Computed values

When the (110) surface plane of tetragonal Au4Pt5 (I4/mmm) (12.0 Å thick layer) is calculated with DFT (PBEsol), the calculated band gap is 0.00 eV.
We ran DFT (PBEsol) on BaSr3In4P4 (I4mm) and found that its density of states within about 0.4 eV of the Fermi level is 0.302 states/eV per atom, its shear modulus (Hill average) is 23.43 GPa, its Young's modulus (Hill average) is 58.36 GPa, its highest zone-centre vibration of the computed cell is 319.8 cm⁻¹, its energy of mixing from SrInP and BaInP in the P4/nmm structure is 8.325 meV/atom and its Poisson's ratio (Hill average) is 0.245.